DFT results

nickel monoboride (Cmcm) by HSE (remark: not checked against measurements) => resistivity–mean free path product for transport along a, constant-λ approximation 13.4 ×10⁻¹⁶ Ω m², ρ₀λ product along b (constant mean free path approximation) 11.3 ×10⁻¹⁶ Ω m², c-axis ρ₀λ figure of merit in the constant-mean-free-path approximation 8.74 ×10⁻¹⁶ Ω m², direction-averaged ρ₀λ product (constant mean free path approximation) 10.8 ×10⁻¹⁶ Ω m²
cubic Laves phase LaAl2 (Fd-3m), after r2SCAN structural relaxation by r2SCAN+SOC => ρ₀λ figure of merit in the constant-mean-free-path approximation 16.6 ×10⁻¹⁶ Ω m²
tetrapalladium sulfide (P-421c), after r2SCAN structural relaxation by LAK => resistivity–mean free path product for transport along a, constant-λ approximation 17.3 ×10⁻¹⁶ Ω m², c-axis ρ₀λ figure of merit in the constant-mean-free-path approximation 34.7 ×10⁻¹⁶ Ω m², product of bulk resistivity and electron mean free path ρ0λ (constant λ, conductivity averaged over directions) 20.8 ×10⁻¹⁶ Ω m²
B2 osmium monosilicide by LAK (remark: not checked against measurements) => ρ₀λ figure of merit in the constant-mean-free-path approximation 16.6 ×10⁻¹⁶ Ω m²
cubic Sn3Y by RPBE (remark: not checked against measurements; the phonons aren't converged) => ρ₀λ figure of merit in the constant-mean-free-path approximation 9.60 ×10⁻¹⁶ Ω m²
Ni5Sb2 (C2/m), r2SCAN-relaxed structure, b < c < a by HSE => product of bulk resistivity and electron mean free path ρ0λ (constant λ, conductivity averaged over directions) 9.76 ×10⁻¹⁶ Ω m²
hcp Hf (P63/mmc), r2SCAN structure by GGA-PBEsol => resistivity–mean free path product for transport along a, constant-λ approximation 14.9 ×10⁻¹⁶ Ω m², c-axis ρ₀λ figure of merit in the constant-mean-free-path approximation 11.8 ×10⁻¹⁶ Ω m², product of bulk resistivity and electron mean free path ρ0λ (constant λ, conductivity averaged over directions) 13.7 ×10⁻¹⁶ Ω m²
ReTi (Pm-3m) by TASK (remark: not checked against measurements) => ρ₀λ figure of merit in the constant-mean-free-path approximation 6.24 ×10⁻¹⁶ Ω m²
SrAuSi3 (I4mm), r2SCAN structure by HSE => resistivity–mean free path product for transport along a, constant-λ approximation 13.9 ×10⁻¹⁶ Ω m², c-axis ρ₀λ figure of merit in the constant-mean-free-path approximation 59.8 ×10⁻¹⁶ Ω m², product of bulk resistivity and electron mean free path ρ0λ (constant λ, conductivity averaged over directions) 18.7 ×10⁻¹⁶ Ω m²
Ni2SbTe2 (P63/mmc), after r2SCAN structural relaxation by GGA-PBEsol (remark: without dispersion, so weakly bound layers or chains may lie too far apart) => resistivity–mean free path product for transport along a, constant-λ approximation 14.4 ×10⁻¹⁶ Ω m², c-axis ρ₀λ figure of merit in the constant-mean-free-path approximation 43.7 ×10⁻¹⁶ Ω m², product of bulk resistivity and electron mean free path ρ0λ (constant λ, conductivity averaged over directions) 18.5 ×10⁻¹⁶ Ω m²
CrB-type scandium monosilicide by GGA-PBEsol (remark: not checked against measurements) => resistivity–mean free path product for transport along a, constant-λ approximation 39.4 ×10⁻¹⁶ Ω m², ρ₀λ product along b (constant mean free path approximation) 28.3 ×10⁻¹⁶ Ω m², c-axis ρ₀λ figure of merit in the constant-mean-free-path approximation 6.83 ×10⁻¹⁶ Ω m², direction-averaged ρ₀λ product (constant mean free path approximation) 14.5 ×10⁻¹⁶ Ω m²
Y2B3C2 (Cmmm), crystal structure from r2SCAN, cell edges a, c, b in order of increasing length by LAK => resistivity–mean free path product for transport along a, constant-λ approximation 16.1 ×10⁻¹⁶ Ω m², ρ₀λ product along b (constant mean free path approximation) 10.5 ×10⁻¹⁶ Ω m², c-axis ρ₀λ figure of merit in the constant-mean-free-path approximation 17.7 ×10⁻¹⁶ Ω m², product of bulk resistivity and electron mean free path ρ0λ (constant λ, conductivity averaged over directions) 14.0 ×10⁻¹⁶ Ω m²
RbTe6 (C2/c), crystal structure from r2SCAN, cell edges b, a, c in order of increasing length by r2SCAN+SOC (remark: without dispersion, so weakly bound layers or chains may lie too far apart) => product of bulk resistivity and electron mean free path ρ0λ (constant λ, conductivity averaged over directions) 40.7 ×10⁻¹⁶ Ω m²
Co2ZrSi2 (I4/mmm), after r2SCAN structural relaxation by GGA-PBEsol => resistivity–mean free path product for transport along a, constant-λ approximation 16.2 ×10⁻¹⁶ Ω m², c-axis ρ₀λ figure of merit in the constant-mean-free-path approximation 8.33 ×10⁻¹⁶ Ω m², product of bulk resistivity and electron mean free path ρ0λ (constant λ, conductivity averaged over directions) 12.3 ×10⁻¹⁶ Ω m²
GaVNi2 (Fm-3m), after r2SCAN structural relaxation by HSE (remark: the lattice has imaginary phonons at 295 K in one or more functionals) => ρ₀λ figure of merit in the constant-mean-free-path approximation 11.5 ×10⁻¹⁶ Ω m²
ScPdGa (Pnma), r2SCAN structure, axes b < a < c by r²SCAN => resistivity–mean free path product for transport along a, constant-λ approximation 9.44 ×10⁻¹⁶ Ω m², ρ₀λ product along b (constant mean free path approximation) 13.6 ×10⁻¹⁶ Ω m², c-axis ρ₀λ figure of merit in the constant-mean-free-path approximation 20.8 ×10⁻¹⁶ Ω m², product of bulk resistivity and electron mean free path ρ0λ (constant λ, conductivity averaged over directions) 13.2 ×10⁻¹⁶ Ω m²